gaseous Ta(SiH3)Cl4, name: tetrachloro(silyl)tantalum; ωB97X-D3(BJ); widest Cl–Ta–Si angle 117 °
CCl4 on the (101) face of low-cristobalite SiO2 bearing 4.9 single silanol groups per nm², associative (non-dissociative) adsorption at 0.61 nm⁻²; r2SCAN+rVV10; adsorbate net charge from Bader analysis 0.01 e; E_vac(after adsorption) − E_vac(before adsorption) -0.17 eV
amorphous In-Zn-O with In:Zn = 1:1, Zn atom (bonded to 4 O; 2.97 Å from the defect) at an O vacancy (charge +2; the missing O was bonded to 4 In; nearest metals In at 2.1 Å, In at 2.3 Å, In at 2.3 Å, In at 2.6 Å and Zn at 3.0 Å); HSE06 on r2SCAN geometries (remark: such values missed their lab check; a learned potential made the glass); QCC C_Q for Zn-67 -13.2 MHz
InGaZnO4 (amorphous, quench rate = 270 K/ps), O atom (bonded to 3 In; 3.17 Å from the defect) at an O vacancy holding two H (charge 0; as two H on metals; the missing O was bonded to 2 In, 1 Ga and 1 Zn; nearest metals Ga at 1.8 Å, In at 2.2 Å, In at 2.3 Å, Zn at 2.3 Å and In at 3.6 Å); HSE06 on r2SCAN geometries (remark: such values missed their lab check; a learned potential made the glass); ¹⁷O quadrupole coupling constant (C_Q) 4.95 MHz
bare monoclinic HfO2(-111), intact adsorbed hexafluoroacetylacetone (enol), coverage 0.76 per nm²; r2SCAN on r2SCAN+rVV10 geometries (remark: at best metastable, as a reacted form is lower); ΔE_vac (adsorbate-covered minus adsorbate-free surface) -0.04 eV
Si2H6* → SiH3SiH2* + H* on Ru(0001) precovered with 11.8 Si/nm², lateral cell area: 1.02 nm²; RPBE//rev-vdW-DF2 (remark: the layer has a lower arrangement that the search missed; the reactant is unbound in this method, so this means little); transition-state energy relative to the adsorbed reactant 0.28 eV
tetragonal (P42/nmc) ZrO2:Co with Co at a cation-site fraction of 3.12% and compensating V_O at an O-site fraction of 1.56%, zero pressure, one Zr31CoO63 SQS; r2SCAN+rVV10 (remark: this method missed its lab check); relative energy (polar Pca2_1 phase = 0) 15.3 meV per formula unit
the gas-phase reaction Si(nPr)Cl3 + H2O → SiCl3(OH) + C3H8; r2SCAN-D4//PBE0-D3(BJ); ΔrH(298 K) -91.1 kJ mol⁻¹
gaseous BiF4, name: bismuth tetrafluoride; ωB97X-D3(BJ); Hirshfeld charge of the bismuth atom 0.97 e; partial charge per F atom (Hirshfeld) -0.24 e; unpaired spin population on bismuth from Hirshfeld analysis 0.23; Hirshfeld spin population per F atom 0.20
amorphous In-Ga-Zn oxide (In:Ga:Zn = 3:1:2), O atom (bonded to 1 In and 3 Zn; 3.39 Å from the defect) at an O vacancy holding one H (charge +1; as H on metal; the missing O was bonded to 1 In, 1 Ga and 2 Zn; nearest metals Zn at 2.0 Å, Zn at 2.0 Å, In at 2.5 Å, Ga at 2.9 Å and Ga at 3.2 Å); r²SCAN (remark: not checked against measurements; a learned potential made the glass; without the cell's charged background, about 0.2 eV higher per unit of positive charge; with the core hole its sign may differ); initial-state O 1s core-level shift (CLS) from the mean O binding energy in the defect-free film 0.04 eV; initial-state chemical shift of the O 1s XPS binding energy from the same atom's defect-free value 0.02 eV
Si(111) with one H on each top Si atom, etch step (*Si)GeH2Cl + HF(g) + H2O(g) → *SiH + GeH2ClF(g) + H2O(g) (HF breaking the last Ge-Si back bond, with H2O as the proton's relay), A = 1.15 nm² per surface cell; r2SCAN+rVV10; ZPE correction to the activation energy from the adsorbed state 0.00 eV; zero-point energy correction to the transition-state energy, relative to the separated reactants 0.16 eV; zero-point correction to the co-adsorption energy of both molecules before reaction 0.16 eV; ZPE correction to the reaction energy (separated reactants → separated products) 0.01 eV
YAl3N4 (Cm), La_Y center, ordered compound, μ_i set to the pure elements; HSE (remark: a hybrid suits this metal reservoir poorly; not checked against measurements); formation energy for E_F in the middle of the band gap 1.79 eV; defect charge state q (E_F at midgap) 0.00 e; E_form at the VBM (q = +1) 1.28 eV; E_form at the VBM (q = 0) 1.79 eV